Computed values

outward hydrogen transport at the (10-11)-oriented ruthenium surface, weakest-bound H, 15.1/nm² coverage (10 per cell), rest still adsorbed on the surface, transfer from the most stable site 0–2.15 Å deep up to the most stable surface site, no tunneling correction / r²SCAN+rVV10 + harmonic transition-state theory on rescaled rev-vdW-DF2 geometries and vibrations (remark: not checked against measurements; the saddle leads to a state with another adatom moved) / decimal logarithm of the rate constant k in reciprocal seconds at 200 °C 7.5 / decimal logarithm of the rate constant k in reciprocal seconds at 300 °C 8.5 / decimal logarithm of the rate constant k in reciprocal seconds at 400 °C 9.2
a-GaZnO (Ga:Zn = 1:2), Zn atom (neighbours O at 1.88, 1.95, 2.01 and 2.01 Å; nearest metal Zn at 2.89 Å; 2.44 Å from the defect) at interstitial H (charge +1; as a hydroxyl; nearest metals Zn at 2.4 Å, Zn at 2.4 Å, Zn at 2.4 Å, Ga at 2.6 Å and Zn at 2.8 Å) / r²SCAN (remark: such values missed their lab check; a learned potential made the glass; includes a lasting rearrangement of the glass) / ⁶⁷Zn quadrupole coupling C_Q (eQV_zz/h) 21.2 MHz / quadrupole asymmetry parameter η 0.75
surface-bound Ni(C2H5)Cl on aluminum-terminated NiAl(100) / r²SCAN+rVV10//rev-vdW-DF2 (remark: the same calculation in rev-vdW-DF2 missed its lab check) / ΔEf [Ni(s), CH4(g), HCl(g), H2(g) reference] -1.65 eV
adsorbate-free Cu(111), band of the Mo-C stretch of C bonded to Mo and O (one mode per cell) at the reacting site after the step Mo(CO)6 → Mo(CO)5* + CO*, 0.9 nm² surface cell / r²SCAN+rVV10 (remark: such values missed their lab check in r2SCAN+rVV10; the product may have lower forms) / harmonic frequency 406 cm^-1
a-MgAl2O4, reaction Mg-O + HF → Mg-F + H-O of one molecule with one Mg-O bond, one representative 2.2 Å Mg–O bond, attacked Mg bonded to 5 O, leaving O bonded to 2 Al and 2 Mg at 90°, 95° and 106° to the bond, product state / r²SCAN+rVV10 (remark: a learned potential made the glass; other bonds change too; the molecule falls apart with no barrier) / Bader charge on Mg at the site of attack 1.69 e / AIM charge on the departing oxygen atom -1.49 e / partial charge (Bader) on the molecule's F -0.91 e / q_Bader(transferred H) 0.62 e
the reaction Si2H6* → 2 SiH3* on Si-terminated NiSi2(111) precovered with 7.8 CO per nm², 1.15 nm² cell / harmonic transition-state theory on RPBE//rev-vdW-DF2 (remark: the layer has a lower arrangement that the search missed; counts from the reactant's rearranged layer; the top may be too high, as its layer is in a higher form than the reactant's; the layer is metastable) / log₁₀ of the reaction probability per gas-surface collision at 300 °C, without blocking by the layer -23.0
reaction AlH2(dmap)* → AlH(dmap)* + H* on Al/Cu-terminated θ-CuAl2(101), dmap: 1-dimethylamino-2-propoxide / rev-vdW-DF2 (remark: this method missed its lab check; the path may not begin at the reactant's pose) / ETS − E(gas-phase reactant) -1.46 eV
a single Ti adatom at a close-packed step of Ni(100) / transition-state theory on r²SCAN+rVV10 with RPBE's prefactor (remark: this method missed its lab check on barriers) / Γ_hop per path for step descent at 25 °C 4e-09 s⁻¹ / Γ_hop per path for step descent at 100 °C 6.1e-05 s⁻¹ / Γ_hop per path for step descent at 250 °C 3.7 s⁻¹ / Γ_hop per path for step descent at 400 °C 1600 s⁻¹
the gas-phase oxidative addition RhCl(PF3) + H2S → RhH(SH)Cl(PF3) / r²SCAN-D4//ωB97X-D3(BJ) (remark: the same calculation in ωB97M-V missed its lab check on transition metals' reaction enthalpies) / ΔHr(T = 298 K) -153.4 kJ/mol
a-InGaZnO4 (6.9 OH/nm²), band of the Ga-O stretch of O bonded to Ga and Si (mixed with the symmetric Si-O stretch of O bonded to Ga and Si; the lower in wavenumber of 2 such; one mode per cell) at the reacting site after the step O-H* + O-SiMe2(NMe2)* → (O)2SiMe2* + HNMe2 (earlier: SiMe2(NMe2)2 binds at O-H and loses NMe2 as HNMe2), 1.2 nm² surface cell / rev-vdW-DF2 (remark: one small patch, and a learned potential made the glass; the product may have lower forms) / mean internuclear distance r of the bonds taking part in the stretch 1.820 angstrom
the aqueous cleavage of the Ge-H bond of Ge(SiH3)3-H (a cluster model of SiGe) by OH⁻ with N(CH3)4⁺, 3 further explicit waters, etchant at 1 mol/L, its parts already together, direct path with no adduct / ωB97M-V/SMD//B3LYP-D4 (remark: this method missed its lab check; no saddle was found, so a constrained structure stands in for it) / ΔE_TS1 for Ge–O bond formation and Ge–H bond cleavage vs. separated reactants 70.9 kJ/mol
Si0.5Ge0.5(100)-(2×1) surface, each dimer atom capped by one Cl, etch step Cl(g) → Cl (on its neighbour Si), with none of the surface's bonds parted (the first reaction of Cl• near the Si-Si back bond of (*GeCl)(*Si)2SiCl), near the site: one Si atom starts bonded to Si at 2.35, Ge at 2.38, Ge at 2.40, Ge at 2.40 Å, 1.22 nm² cell / RPBE//r²SCAN+rVV10 (remark: r2SCAN+rVV10 missed its lab check on barriers; another bond may react more easily; its electronic state is in doubt; one random arrangement of the alloy; semilocal DFT tends to lower or remove radicals' barriers; the etchant has already bound at the start; the saddle may be that of another motion; without the halogen atom's spin-orbit coupling) / transition state energy with respect to the separated reactants -1.01 eV